First-principles data

| Crystal | System | Method | Remark | Ground-state q_Bader(Mo) [e] | Final-state Bader charge of Mo, including the core-hole charge [e] |
|---|---|---|---|---|---|
| adsorbate-free Mo(110) | surface Mo atom (bonded to 10 Mo, and to 2 C of the adsorbate; 0.1 Å above the adsorbate-free surface's top heavy atom) beside intact adsorbed PhSH, at a coverage of 0.89/nm² | r2SCAN on r2SCAN+rVV10 geometries | at best metastable, as a reacted form is lower | 0.24 | -0.21 |